Simulation summary

Q: What does LAK on r2SCAN geometries give for an O atom (bonded to 3 Ga; 3.17 Å from the defect) at an O vacancy (charge 0; the missing O was bonded to 3 Ga; nearest metals Ga at 1.5 Å, Ga at 1.8 Å, Ga at 2.1 Å, Ga at 3.2 Å and Ga at 3.5 Å) in amorphous oxide of In and Ga in the atomic ratio 1:5 (remark: such values missed their lab check; a learned potential made the glass)?
A: The quadrupole coupling C_Q of ¹⁷O is 3.56 MHz.

Q: What does CCSD(T)//ωB97X-D3(BJ) give for gaseous Mo(CNMe) (name: (methyl isocyanide)molybdenum) (remark: not checked against measurements; a ground state's spin is unsure)?
A: The adiabatic ionization energy is 5.31 eV, the vertical electron affinity is 0.89 eV and the adiabatic electron affinity is 0.97 eV.

Task: estimate the RPBE//rev-vdW-DF2 result for the elementary step CH3CHCH2N(CH3)CH3* + * → CH3CHCHN(CH3)CH3* + H* on θ-CuAl2(001) with Al termination.
Answer: activation barrier from the adsorbed reactant 1.15 eV

Task: estimate the transition-state theory on r2SCAN+rVV10 result for the reaction O-H* + Si2Cl6 → O-Si(SiCl3)Cl2* + HCl at a full inhibitor layer of (dimethylamino)trimethylsilane (bound by SiMe3(NMe2) + H* → SiC3H9* + C2H7N; 0.7 per nm²) on SiOCH model surface of methylated a-SiO2 (2.8 Si-CH3/nm², 1.4 OH/nm²) (1.45 nm² periodic slab, gas held at 10 Pa) (remark: not checked against measurements; one patch of a glass that a learned potential made; the slab may have a lower form; with estimated vibrations).
Answer: log10 of the net rate per site in s⁻¹, ignoring competing reactions (250 °C) -10.4, log10 of the net rate per site in s⁻¹, ignoring competing reactions (400 °C) -8.4 and log10 of the net rate per site in s⁻¹, ignoring competing reactions (550 °C) -7.2

Task: estimate the PBEsol ΔSCF on r2SCAN geometries result for the Sb_Si–N_i center in Si-I (charge +2, atom: N with 3 Si at 1.70 to 1.79 Å, part of the defect) (remark: such values missed their lab check; one k-point can split like atoms by about 0.3 eV).
Answer: core-level N 1s binding-energy shift (relative to N on Si's site at charge -1) 0.83 eV

Task: estimate the r2SCAN+rVV10//rev-vdW-DF2 result for the reaction star-C4* → CCC* + C* on Al/Co-terminated CoAl(110) (star-C4: three bare carbon atoms around a fourth) (remark: the same calculation in rev-vdW-DF2 missed its lab check; the energy of spin polarization is rev-vdW-DF2's; the program warned about an electronic state; the slab's lower magnetic state isn't used).
Answer: activation barrier from the adsorbed reactant 0.59 eV

Q: What does binary-encounter-Bethe (BEB) theory on Hartree-Fock orbitals with an ωB97M-V threshold give for gaseous FeF(CO)4 (name: tetracarbonylfluoroiron) (remark: not checked against measurements; its ionization threshold is unsure; Hartree-Fock's electronic state may differ from DFT's)?
A: The peak total electron-impact ionization cross section is 13.2 Å² and the electron energy at the peak of the ionization cross section is 110 eV.

Q: What does HSE06-D3//r2SCAN+rVV10 give for the SiH2Cl2/α-Al2O3(0001) adsorption system, bare surface (adsorbed without dissociation, 0.73/nm²) (remark: not checked against measurements; at best metastable, as a reacted form is lower in r2SCAN+rVV10)?
A: The adsorption energy (negative if bound) is -1.10 eV.